Computed values

TaRuCoCu (Pmmm, orthorhombic) by MACE-MPA-0 (machine-learned potential) -> heat of formation -0.15 eV per atom